First-principles data

Q: What does DFT (PBEsol) give for Al₄Se₃S₂ (C2/m)?
A: The formation energy is -0.76 eV/atom.

Q: What does optB88-vdW give for TaNiCo4 (F-43m)?
A: The atomic volume is 11.8 Å³/atom.

Task: estimate the PBEsol+SOC result for MnSiO₃ (R-3) (remark: doubtful).
Answer: harmonic mean of the directional hole effective masses 3.992 m_e

Q: What does r2SCAN meta-GGA give for ZnSc₂SnN₄ (I-4) (in the unit cell of ZnAl₂SnN₄)?
A: The mean NN distance is 1.952 Å and the average distance from the Sc site to its 4 nearest neighbors is 1.988 Å.